## α-OsP4 (P21/c), (010) surface, 14.0 Å film
HISS results
remark: doubtful: it includes the strain energy of another functional's geometry
surface formation energy: 1.88 J m-2

## YGe(100) slab (Pnma), 3.9 Å thick film
HSEsol results
remark: doubtful: it includes the strain energy of another functional's geometry
surface formation energy: 1.77 J m-2

## CsAuC₂(110) slab (P4/mmm), 16.7 Å thick film
LDA results
remark: doubtful: it includes the strain energy of another functional's geometry
surface formation energy: 0.16 J m-2

## Mg₂Au₃Bi(110) slab (P4/mmm), 7.1 Å thick film
r2SCAN+SOC results
remark: doubtful: it includes the strain energy of another functional's geometry
surface formation energy: 0.66 J m-2

## Y₆CoCu₅(001) slab (Immm), 7.2 Å thick film
r2SCAN results
surface formation energy: 1.17 J m-2

## Hf₂Ge(101) slab (I4/mcm), 10.2 Å thick film
HSE06 results
remark: doubtful: it includes the strain energy of another functional's geometry
surface formation energy: 2.18 J m-2

## SrAu2Ge2 (P4/nmm), (110) surface, 8.9 Å film
HSE12s results
remark: doubtful: it includes the strain energy of another functional's geometry
surface formation energy: 0.79 J m-2

## FrCuO (Cmcm), (100) surface, 15.2 Å film
HISS+SOC results
remark: doubtful: it includes the strain energy of another functional's geometry
surface formation energy: 0.21 J m-2

## Ag₃AuS₂(010) slab (Ibam), 12.7 Å thick film
r2SCAN+D3(BJ)-ATM results
surface formation energy: 0.42 J m-2

## Ti₂Au₂C(101̄1) slab (R3̄m), 10.5 Å thick film
PET-OMAD-S (machine-learned potential) results
surface formation energy: 1.73 J m-2

## K₂Pt(110) slab (Fm3̄m), 10.6 Å thick film
HISS results
remark: doubtful: it includes the strain energy of another functional's geometry
surface formation energy: 0.24 J m-2

## Hf2RuSi2 (P4/mbm), (100) surface, 15.6 Å film
HSE12s results
remark: doubtful: it includes the strain energy of another functional's geometry
surface formation energy: 2.58 J m-2

## TaNbMoMn(110) slab (P4mm), 6.6 Å thick film
PBEsol results
surface formation energy: 2.95 J m-2

## Mn5Fe (Cmmm), (100) surface, 10.5 Å film
MEAM (force field) results
surface formation energy: 1.70 J m-2

## Mg3Ga (P-6m2), (11-20) surface, 7.9 Å film
HSE06 results
remark: doubtful: it includes the strain energy of another functional's geometry
surface formation energy: 0.67 J m-2

## V₈Ru(110) slab (I4/mmm), 6.3 Å thick film
PBEsol results
surface formation energy: 3.07 J m-2

## thallous nitrite (TlNO₂) (P3₁21), (101̄0) surface, 11.1 Å thick film
LDA results
remark: doubtful: it includes the strain energy of another functional's geometry
surface formation energy: 0.23 J m-2

## Y₂Al₃Si₂(100) slab (C2/m), 14.9 Å thick film
HISS results
remark: doubtful: it includes the strain energy of another functional's geometry
surface formation energy: 1.36 J m-2

## CaPtH₄(100) slab (Immm), 9.6 Å thick film
HSE06 results
surface formation energy: 0.56 J m-2

## NiCu₃(110) slab (P4/mmm), 7.1 Å thick film
r2SCAN+rVV10 results
surface formation energy: 2.27 J m-2

## CaYPt₂(110) slab (P4/mmm), 4.9 Å thick film
vdW-DF-C09 results
remark: doubtful: it includes the strain energy of another functional's geometry
surface formation energy: 1.29 J m-2

## Cd₃Hg₂S₅(010) slab (Imm2), 10.3 Å thick film
PET-OMat-S (machine-learned potential) results
surface formation energy: 0.19 J m-2

## YbGa(110) slab (Pm3̄m), 10.0 Å thick film
PET-OMat-S (machine-learned potential) results
surface formation energy: 1.00 J m-2

## L12 TiIr₃(111) slab (Pm3̄m), 11.1 Å thick film
OFR2 results
surface formation energy: 2.74 J m-2